Formula, Space group, System, Method, Remark, Result
"(Mg, Zr) co-doped layered hexagonal AlN with 4.17% Mg and 4.17% Zr on the cation sites, layers held flat", -, "cell and ions relaxed to zero stress, single Al₄₄Mg₂Zr₂N₄₈ SQS cell", r2SCAN+rVV10, not checked against measurements, ΔE vs. wurtzite (B4) 182.7 meV per formula unit
tetragonal (P42/nmc) HfO2 with Gd on 12.5% of the cation sites and Nb on 12.5% of the cation sites, -, "stress-free, one quasi-random Hf24Gd4Nb4O64 cell", r2SCAN+rVV10, "this method missed its lab check; the tetragonal cell is distorted, and is tetragonal only on average", "one third of the trace of the static dielectric tensor at fixed strain 37.5; lowest principal low-frequency permittivity at constant strain, electronic plus ionic 22.1; intermediate principal value of the clamped static dielectric tensor 40.8; largest principal static εr at constant strain 49.5"
"missing O atom with 2 H atoms added, near the boundary of amorphous HfO₂ on amorphous InGaZn₄O₇", -, distance from interface 1 into the amorphous InGaZn₄O₇: 6.7 Å, HISS, one site in one model; a lower structure may be missing; not checked against measurements, "binding energy of 2 H relative to free atoms (positive = bound), in charge state +2 before and after 4.42 eV; Eb relative to 2 free H atoms (positive if bound), EF at the CBM of a-InGaZn₄O₇ 4.42 eV"
"the second intermediate in the aqueous cleavage of the Zn-O bond of Zn(OH)(H2O)2-OGa(OH)2(H2O) (a cluster model of an oxide of In, Ga, Zn or Sn, such as IGZO or ITO) by oxalic acid", -, "3 further explicit waters, etchant at 1 mol/L, a path on which the metal first binds the new group; at this point: with the bond whole and a new group other than water on the metal", B3LYP-D4/C-PCM, -, Zn–O distance to the leaving group 2.050 Å
Ti(CH3)2Cp adsorbed on N/Ti-terminated TiN(100), -, -, rev-vdW-DF2, this method missed its lab check, "ΔEf (vs. Ti(s), CH₄(g), H₂(g)) 4.64 eV"
otherwise H-covered Ge(110), -, "reaction GeH3C4H9(g) → GeH2C4H9* + H* (dissociative adsorption) at two bonded surface atoms (bare Ge and bare Ge), 1.36 nm² cell", r2SCAN+rVV10, -, transition-state interatomic distance of the Ge–Ge bond made in the reaction 3.02 Å; d(H–Ge) at the TS (bond formed) 1.67 Å; TS bond length of the Ge–H bond that is cleaved 1.88 Å; lower limit of the transition-state imaginary frequency 228 cm^-1
reaction Ru(chd)(CO)3* + O* → Ru(CO)3* + cyclo[CH(O)CH2CH2CHCHCH]* on Ru(0001), -, "chd: 1,3-cyclohexadiene", rev-vdW-DF2, "this method missed its lab check; only an estimate, as no saddle converged", activation barrier with respect to the separately adsorbed reactants 2.62 eV
wurtzite AlN, -, Wᵢ, r2SCAN, the guest may have taken a host atom's site, QTAIM charge of the W atom with the defect in the +5 charge state 2.25 e; QTAIM charge of the W atom with the defect in the +4 charge state 1.85 e
cleavage of the Si–O bond by HF in water for the Si(OSiH₃)F₂-OSiH₃ cluster model of SiO₂, -, "1 further explicit water, etchant at 1 mol/L, associative path", PBE0-D3(BJ)/SMD//B3LYP-D4, this method missed its lab check, "ΔG‡(25 °C, largest rise from reactants or any earlier minimum) 54.7 kJ mol⁻¹; base-10 logarithm of the per-bond Eyring rate in s⁻¹ at 25 °C and an etchant concentration of 1 mol L⁻¹ 3.2"
amorphous In-Zn oxide (In:Zn = 1:1), -, "In atom (neighbours O at 2.01, 2.07, 2.11 and 2.14 Å; nearest metal In at 3.14 Å; 2.53 Å from the defect) at an O vacancy (charge +1; the missing O was bonded to 3 In and 1 Zn; nearest metals In at 2.1 Å, In at 2.5 Å, Zn at 2.6 Å, In at 2.9 Å and Zn at 3.4 Å)", r2SCAN, not checked against measurements; a learned potential made the glass; it may ionize in a larger cell; this method's Ga and In couplings were 30 to 70% too small in two measured radicals; the isotropic part lacks core polarization; this form is never the stable one in HSE06, ¹¹⁵In Fermi contact hyperfine coupling 259 MHz; weakest principal hyperfine coupling to the indium-115 nucleus 243 MHz; intermediate-magnitude principal value of the ¹¹⁵In hyperfine tensor 247 MHz; largest-magnitude principal value of the ¹¹⁵In hyperfine tensor 286 MHz
SiO2 on the polar faces of 4H-SiC, -, O atom (bonded to 3 Si at 1.75 to 1.78 Å; 1.8 Å from the defect's centre; 4.0 Å into the amorphous SiO2 from the interface at the Si face (0001) of 4H-SiC) at a Si dangling bond (backed by three O) (charge +1; 4.3 Å into the amorphous SiO2 from the interface at the Si face (0001) of 4H-SiC) in a stack, HSE06 ΔSCF, atoms' shifts narrowly missed their lab check; one small model of the interface, O 1s core-level shift relative to the same atom in the defect-free structure 2.89 eV
monoclinic ZrO2, P21/c, "Al on Zr's site, charge 0, spin 1/2, about C1 symmetry, nucleus: Zr with 7 O at 2.04 to 2.30 Å, 4.77 Å from the atom with the most spin", PBEsol on HSE06 geometries, "a lower, rearranged state exists; the isotropic part is numerically unsure by about 3 MHz; the isotropic part lacks core polarization", ⁹¹Zr Fermi contact term A_iso 0.99 MHz
SiCl₂N(CH₃)₂* → SiClN(CH₃)₂* + Cl* on the Si-terminated C54-TiSi₂(111) surface, -, -, optB88-vdW//rev-vdW-DF2, the same calculation in rev-vdW-DF2 missed its lab check, barrier height from the adsorbed reactant to the transition state 0.62 eV
single Mo adatom on a pseudomorphic Pd bilayer on Mo(110), -, -, r2SCAN+rVV10, "a lower site may have been missed; the adatom is metastable, as it's lower once it enters or rearranges the surface; the adatom is partly embedded, or the surface buckles under it; the added element's arrangement is assumed", energy change on swapping places with a surface atom -0.694 eV
cubic YSn₃, -, crystal structure from r2SCAN, r2SCAN+SOC, -, ρ₀λ product (constant mean free path approximation) 9.57 ×10⁻¹⁶ Ω m²
the gas-phase dissociative electron attachment e⁻ + BCl2(Me-amd) → BCl2⁻ + Me-amd, -, "Me-amd: N,N'-dimethylacetamidinato", ωB97M-V//ωB97X-D3(BJ), not checked against measurements, thermodynamic threshold (T = 0 K) 3.98 eV
(O₂)_i in amorphous In–Ga–Zn–O (In:Ga:Zn = 5:1:3), -, "at a site beside a void where it rests at charge 0 as a triplet O2 molecule, with O bonded to Zn at 2.47 Å, In at 2.64 Å, and O bonded to Zn at 2.40 Å", DD-PBE0, "a learned potential made the glass; not checked against measurements, and a related check on crystals missed; one site in one model; includes a lasting rearrangement of the glass", effective correlation energy U 0.65 eV
gaseous IrF(CO)3, -, name: tricarbonylfluoroiridium, ωB97M-V//ωB97X-D3(BJ), not checked against measurements, ionisation energy (vertical) 9.14 eV; first adiabatic ionization energy 8.90 eV; vertical EA 1.14 eV; EA (adiabatic) 1.35 eV; vertical detachment energy (VDE) of the anion 1.51 eV
interstitial O in amorphous InGaZnO4 (cooled at 3 K/ps), -, "at a site where it rests at charge 0 as a peroxide ion, with O bonded to Zn at 1.97 Å, Ga at 2.11 Å, In at 2.29 Å, and O bonded to Zn at 2.08 Å, Zn at 2.14 Å", HISS, "a learned potential made the glass; not checked against measurements, and a related check on crystals missed; a single hole may be bound too weakly; one site in one model", trap depth Ec − Et (1-/2-) 1.72 eV; trap level Et − Ev (1-/2-) 1.77 eV
"thermal ALD of NiSi on Ni/Si-terminated NiSi(111) from NiCp2, then SiH3N(CH3)2", -, "doses: 10 Pa for 2 s then 100 Pa for 10 s, with 5 s purges", a mean-field microkinetic model on optB88-vdW//rev-vdW-DF2 (worse than guessing on published processes), "this model missed its lab check; the model has no sink for the precursor's carbon, so any that stays limits growth; no growth of NiSi, with solid Si3N4 favoured; that may be false, as this functional puts deposition too far uphill", net number of Ni atoms deposited per unit area per cycle at 100 °C 0.00 atoms/nm²; net number of Si atoms deposited per unit area per cycle at 100 °C 0.00 atoms/nm²
amorphous InGaZnO_x (In/Ga/Zn molar ratio 4/1/1), -, "O atom (bonded to 3 In and 1 Zn; 3.12 Å from the defect) at an O vacancy (charge 0; the missing O was bonded to 4 In; nearest metals In at 1.6 Å, In at 2.0 Å, In at 2.2 Å, In at 2.6 Å and Ga at 3.7 Å)", r2SCAN, such values missed their lab check; a learned potential made the glass; it may ionize in a larger cell, nuclear quadrupole coupling constant C_Q of ¹⁷O 2.41 MHz; quadrupole asymmetry parameter η 0.42
cubic Si, "Fd-3m, no. 227", "C substituting for Si at an extrinsic stacking fault (ESF) on (111), net charge 0 e", r2SCAN, not checked against measurements, segregation energy at the site closest to the fault plane (negative = bound) 0.024 eV; segregation energy at the lowest-energy site near the fault (negative = bound) 0.005 eV; Δγ per 1% of sites (dilute random solution estimate) -2.0 mJ/m²
monocation [Ga(H₂PO₄)(OH)(H₂O)₄]⁺ in water solution, -, "octahedral, singlet, ligand bound by 1 phosphoryl O, protonated at phosphoryl O ×2; ligand, in any protonation state: phosphate", B3LYP-D4/C-PCM with no outer waters, -, r(O–H) for the most positive H 0.972 Å; zero-point vibrational energy 399.4 kJ mol⁻¹; coordination number of the Ga center 6
wurtzite GaN, "P6₃mc, no. 186", "(Fe_Ga–Hᵢ) defect complex, charge +1, spin 5/2, about C3v symmetry, nucleus: Fe with 4 N at 1.91 to 2.21 Å, 1 H at 2.04 Å and 3 Ga at 2.65 Å, part of the defect and with the most spin", HSE06, "transition-metal guests' couplings missed their lab check; the orbital term is left out, and may be large", ⁵⁷Fe principal HFCC (least of the three by magnitude) -6.97 MHz; principal component of the ⁵⁷Fe hyperfine tensor (second largest in magnitude) -6.97 MHz; principal ⁵⁷Fe hyperfine coupling constant of largest magnitude -7.93 MHz; core-electron contribution to the iron-57 contact hyperfine constant -26.3 MHz
NiAs-type PtSb, P63/mmc, r2SCAN structure, r2SCAN + Boltzmann transport with a constant relaxation time, this method missed its lab check on Hall coefficients for a constant mean free path, "normal Hall coefficient at 295 K (low field along a, negative for n-type conduction) -0.053 ×10⁻¹⁰ m³/C; ordinary part of the weak-field Hall coefficient at 295 K for H//c (RH < 0 if electron-like) -1.79 ×10⁻¹⁰ m³/C; orientation-averaged normal Hall coefficient at 295 K (low field, negative for n-type conduction) -0.632 ×10⁻¹⁰ m³/C"
SiC, P63mc, "Pb on Si's site at the stacking fault (4,1) on (0001), 4H polytype, Zhdanov numbers counted towards the Si face, charge 0, relative to its hexagonal site in the bulk", PBEsol on rescaled r2SCAN geometries (VASP), not checked against measurements, "relative energy of the site with local cubic stacking 0.3 Å from the fault midplane on the cation-face side 0.045 eV; relative energy of the site in a cubic-stacked layer 2.2 Å from the fault centre towards the anion-terminated face 0.043 eV; E_site at d = 2.8 Å from the fault center (cation-face side, hexagonal layer) -0.002 eV"
amorphous Ta₂O₅ with 4.7 OH/nm², -, "dimethylbis(methylcyclopentadienyl)hafnium adsorbed, 1.27 nm² of surface per supercell", transition-state theory on HSE06-D3(BJ)//r2SCAN+rVV10, not checked against measurements; one patch of a glass that a learned potential made; the slab has a lower form, Arrhenius activation energy of molecular desorption at 250 °C 1.56 eV; log10(k_des/s⁻¹) for molecular desorption at 150 °C -0.2; log10(k_des/s⁻¹) for molecular desorption at 250 °C 3.3; log10(k_des/s⁻¹) for molecular desorption at 350 °C 5.7; log10(k_des/s⁻¹) for molecular desorption at 450 °C 7.4
C4* (star) → CCC* + C* on TaSi₂(10-12) (Si-terminated), -, star-C4: three bare carbon atoms around a fourth, optB88-vdW//rev-vdW-DF2, the same calculation in rev-vdW-DF2 missed its lab check; the surface itself rearranges, barrier height from the adsorbed reactant to the transition state 0.83 eV
reaction MgF₂(g) + e⁻ → MgF(g) + F⁻(g), -, -, B2GP-PLYP-D3(BJ)//ωB97X-D3(BJ), not checked against measurements, thermodynamic threshold (T = 0 K) 2.57 eV
Rh(CH₃)(PF₃)₂(ads) → Rh(PF₃)₂(ads) + CH₃(ads) on mixed-terminated (Al/Rh) RhAl(110), -, -, harmonic transition-state theory on r2SCAN+rVV10//rev-vdW-DF2, the same calculation in rev-vdW-DF2 missed its lab check on barriers, "log10 k_fwd (s⁻¹) at 200 °C 12.0; log10 k_fwd (s⁻¹) at 300 °C 12.1; log10 k_fwd (s⁻¹) at 400 °C 12.2; log10(k_rev/s⁻¹) at 300 °C, per site at unit coverages 5.8"
"tetragonal (P42/nmc) Hf0.5Zr0.5O2 with Al on 6.25% of the cation sites, Ce on 3.12% of the cation sites and compensating vacancies on 1.56% of the O sites", -, "stress-free, one quasi-random Zr15Hf14Al2CeO63 cell", PBEsol, "not checked against measurements; the tetragonal cell is distorted, and is tetragonal only on average", "min(apc, bpc, cpc) 5.060 Å; second-longest pseudocubic lattice parameter 5.077 Å; longest pseudocubic lattice constant 5.186 Å"
the gas-phase abstraction AlH(CH3)2 + CH3 → Al(CH3)2 + CH4, -, -, ωB97M-V//ωB97X-D3(BJ), this method missed its lab check on activation energies, activation enthalpy at 298 K relative to the separated reactants on the doublet surface 9.4 kJ mol⁻¹